DFT results

formula, space group, system, functional, remark, result
Au3Al, "Immm, orthorhombic", -, PET-OMat-S (machine-learned potential), -, V/N 17.2 Å³ per atom
Sn2TaSe4Te2, "C2/m, monoclinic", -, rev-vdW-DF2, -, mean density of states in a window of roughly ±0.2 eV centred on EF 0.501 states/eV per atom
SrPb2Bi, "P4/mmm, tetragonal", (110) plane strained biaxially by +1.6%, OFR2, doubtful, mean density of states in a window of roughly ±0.2 eV centred on EF 0.576 states/eV per atom
Pb4GeSn3, Amm2, -, HISS+SOC, -, mean density of states in a window of roughly ±0.2 eV centred on EF 0.080 states/eV per atom
ordered Ba2PI0.5Br0.5, "P2/m, monoclinic", -, PBEsol, -, elastic Debye temperature θD 183.5 K
rhombohedral aluminum carbide, "R-3m, rhombohedral", (10-10) plane strained biaxially by -1%, PET-OMAD-S (machine-learned potential), -, ΔE vs. the undeformed cell 2.385 meV per atom; mean in-plane normal stress in the tension-positive convention -3.376 GPa
W2GaC, "R3m, rhombohedral", -, LDA (VWN), -, mean density of states in a window of roughly ±0.2 eV centred on EF 0.634 states/eV per atom; average vF 4.303 10⁵ m/s
CdBe7S5Se3, P3m1, +1% biaxial strain in the (0001) plane, r2SCAN, -, frequency of the lowest Γ-point optical mode (negative values denote imaginary frequencies) 38.65 cm-1; average electronic part of the relative permittivity 5.284; n∞ (orientational average) 2.299; birefringence n∥ − n⊥ relative to the optic axis 0.039